DFT results

DFT-PBE predicts that a (0 0 1)-oriented surface of rutile chromium dioxide (5.8 Å film) (remark: doubtful) has a largest single-site spin moment (m_max) of 2.722 Bohr magnetons.
MS2 predicts that a sheet of 1T-SnSe2 (P-3m1) (1 layer) has an electron effective mass of 0.33 m_e.
DFT-PBE gives a (1 0 0)-oriented surface of tetragonal BOW₄ (No. 119) (4.4 Å film) a mean nearest-neighbour (NN) spacing of 2.108 Å, a slab thickness d between the centres of the outermost atoms of 3.455 Å and a minimum atomic pair distance r_min of 2.004 Å.
DFT-PBEsol gives cubic ordered Al₀.₇₅Ga₀.₂₅N (No. 221) a total (electronic + ionic) dielectric constant of 24.
MACE-MPA-0 (machine-learned potential) predicts that tetragonal Ge₂HfO₈Zr (No. 82) has a formation energy from the elements of -2.7 eV/atom.
MACE-MPA-0 (machine-learned potential) gives Ni substituting for Pt (site 1 of 3) in Pt3Al (P4/mbm) (1 in 24) a substitutional energy of 0.2 eV.
DFT-PBEsol predicts that trigonal ordered In₀.₂₅Al₀.₇₅N (No. 156) has a formation energy from the elements of -1.0 eV/atom.
DFT (r2SCAN) gives a P dopant on a Ge site (P_{Ge}) (site 1 of 3) in trigonal Ge₆SiSn₅ (No. 157) (1 in 18) an a-axis length of 7.382 Å, a cell length c of 6.964 Å, a mean dopant–neighbour distance over the 4 closest atoms of 2.584 Å and a relative variation of the volume per atom of 0.053 %.